First-principles data

crystal; space group; measured; functional; result
Zr6NiGa2; P-62m, no. 189; -; r2SCAN; "D_calc 6.893 g/cm³; average nearest-neighbor distance ⟨dNN⟩ 2.779 Å; a-axis length 7.820 Å; c lattice constant 3.391 Å; avg. distance from Ga to its 11 NNs 3.020 Å"
RbAgPo; P4/nmm, no. 129; -; r2SCAN; "D_calc 6.280 g/cm³; average nearest-neighbor distance ⟨dNN⟩ 3.247 Å; a-axis length 5.086 Å; c lattice constant 8.226 Å; ⟨d⟩ from the Rb site to its 9 NNs 3.731 Å"
Mo5Pt3; Cmmm, no. 65; -; r2SCAN; "D_calc 14.47 g/cm³; average nearest-neighbor distance ⟨dNN⟩ 2.752 Å; a-axis length 7.815 Å; lattice constant b 8.035 Å; c lattice constant 3.891 Å; Mo-site bond distance averaged over the first neighbor shell 2.783 Å"
TiMoSi; Fmmm; -; r2SCAN; "D_calc 6.441 g/cm³; average nearest-neighbor distance ⟨dNN⟩ 2.542 Å; a-axis length 4.973 Å; lattice constant b 8.294 Å; c lattice constant 8.596 Å; ⟨d⟩ from the Ti site to its 15 NNs 2.934 Å"
BeZnCd2SeTe3; Amm2, no. 38; -; HSE06; "D_calc 5.518 g/cm³; average nearest-neighbor distance ⟨dNN⟩ 2.525 Å; a-axis length 4.278 Å; lattice constant b 8.607 Å; c lattice constant 12.44 Å; avg. distance from Be to its 4 NNs 2.484 Å"
LiYPtSn; F-43m, no. 216; -; r2SCAN; "D_calc 9.030 g/cm³; average nearest-neighbor distance ⟨dNN⟩ 2.903 Å; a-axis length 6.704 Å; ⟨d⟩ from the Y site to its 8 NNs 2.903 Å"
CdCu3O4; R3m, no. 160; -; r2SCAN; "D_calc 6.227 g/cm³; average nearest-neighbor distance ⟨dNN⟩ 1.965 Å; a-axis length 3.243 Å; c lattice constant 32.23 Å; ⟨d⟩ from the Cu site to its 4 NNs 1.951 Å"
Na2Li2CaP2; R-3m, no. 166; -; PBEsol; "D_calc 2.007 g/cm³; average nearest-neighbor distance ⟨dNN⟩ 2.718 Å; a-axis length 4.372 Å; c lattice constant 24.27 Å; ⟨d⟩ from the Ca site to its 14 NNs 3.078 Å"
ordered Zr2Al0.5Ga0.5; I422, no. 97; -; r2SCAN; "D_calc 6.183 g/cm³; average nearest-neighbor distance ⟨dNN⟩ 2.837 Å; a-axis length 6.773 Å; c lattice constant 5.405 Å; ⟨d⟩ from the Al site to its 2 NNs 2.702 Å"
In; Cmcm; In (face-centred tetragonal, I4/mmm): density 7.29 g/cm³ (293 K, X-ray diffraction); PBEsol; "D_calc 7.399 g/cm³; average nearest-neighbor distance ⟨dNN⟩ 3.251 Å; closest interatomic contact involving indium 3.251 Å"
Pd2SiGe2; Cm, no. 8; -; PBEsol; "D_calc 7.392 g/cm³; average nearest-neighbor distance ⟨dNN⟩ 2.428 Å; a-axis length 17.70 Å; lattice constant b 3.993 Å; c lattice constant 4.912 Å; lattice angle β of the conventional cell 91.43 °"
Ag3As11; Cm, no. 8; -; HSE06; "D_calc 5.392 g/cm³; average nearest-neighbor distance ⟨dNN⟩ 2.469 Å; a-axis length 14.11 Å; lattice constant b 8.161 Å; c lattice constant 7.057 Å; lattice angle β of the conventional cell 119.5 °"
AlNbMo4; P-3m1, no. 164; -; r2SCAN; "D_calc 8.782 g/cm³; average nearest-neighbor distance ⟨dNN⟩ 2.706 Å; a-axis length 4.483 Å; c lattice constant 5.472 Å; ⟨d⟩ from the Al site to its 8 NNs 2.769 Å"
Ca2SbI; R-3m, no. 166; -; PBEsol; "D_calc 4.099 g/cm³; average nearest-neighbor distance ⟨dNN⟩ 3.140 Å; a-axis length 4.563 Å; c lattice constant 22.16 Å; ⟨d⟩ from the Sb site to its 6 NNs 3.054 Å"
Ta3Ru2In3; P-62m; -; r2SCAN; "D_calc 12.47 g/cm³; average nearest-neighbor distance ⟨dNN⟩ 2.779 Å; a-axis length 7.415 Å; c lattice constant 3.048 Å; ⟨d⟩ from the Ta site to its 12 NNs 2.933 Å"
B2S2Te9; C2, no. 5; -; r²SCAN+D3(BJ); "D_calc 5.398 g/cm³; average nearest-neighbor distance ⟨dNN⟩ 2.381 Å; a-axis length 12.10 Å; lattice constant b 5.708 Å; c lattice constant 12.24 Å; lattice angle β of the conventional cell 116.1 °"